Formula, System, Functional, Remark, ΔE_ads (negative means binding) [eV]
Ga2Cl6 on the hydroxylated (0001) face of alpha-phase Al2O3 bearing 15.3 bridging OH nm⁻², "intact molecule, surface coverage 0.73 nm^-2", rev-vdW-DF2//r2SCAN+rVV10, "not checked against measurements; partly dissociated, with a bond stretched by over 18%; at best metastable, as a reacted form is lower in r2SCAN+rVV10", -2.30
AlEt3 adsorbed on bare Mo(110), "coverage 0.89 per nm², intact", vdW-DF2, "the same calculation in r2SCAN+rVV10 missed its lab check; counts from the monomer, though the vapour can be largely dimers; at best metastable, as a reacted form is lower in r2SCAN+rVV10", -1.12